Calculated properties

| Crystal | Space group | Case | Method | Remark | Substitution energy [eV] |
|---|---|---|---|---|---|
| α-cadmium diphosphide | - | Au_Cd, sublattice concentration 1/8 | PBEsol | - | 0.71 |
| Cr2TiTa2C5 | R3m, rhombohedral | vanadium at the Ti position, sublattice concentration 1/4 | SevenNet-l3i5 (machine-learned potential) | not the ground state | 1.07 |
| Zr3NbSi4C8 | Pm, monoclinic | P_C (site 1 of 8), sublattice concentration 1/16 | r2SCAN+D3(BJ)-ATM+SOC | doubtful: it includes the strain energy of another functional's geometry | 1.17 |
| MgLaPt4Al2 | R-3m, rhombohedral | Cd_Al, sublattice concentration 1/8 | PBEsol | - | 1.56 |
| Ca2Pt2Ga | P-1, triclinic | Li_Ga, sublattice concentration 1/6 | r2SCAN | - | 1.11 |
| Ti4Ga2CN | P-3m1 | Pb substituting for Ti (next to 3 C), 1 in 16 | SevenNet-0 (machine-learned potential) | - | 4.29 |
| Ni2Cu3Al3 | P-62m, hexagonal | Zn_Al, sublattice concentration 1/9 | r2SCAN | - | 0.75 |
| Zr4ZnGaC2 | P-6m2, hexagonal | Nb_Zr (site 1 of 2), sublattice concentration 1/16 | MS-B86bl | doubtful: it includes the strain energy of another functional's geometry | 0.19 |
| MoPt2Si3 | Pmc21 | W substituting for Mo, 1 in 4 | vdW-DF3-opt1 | - | 0.52 |
| Ti5Ge3 | P63/mcm, hexagonal | Mn_Ge, sublattice concentration 1/12 | r2SCAN | - | 2.62 |
| Ru2Al3 | I4/mmm | Li substituting for Ru, 1 in 18 | HSE06 | doubtful: it includes the strain energy of another functional's geometry | 1.77 |
| Sr2Pd4ZnP3 | C222, orthorhombic | Li_Pd (site 1 of 3), sublattice concentration 1/12 | HSE06 | - | -0.16 |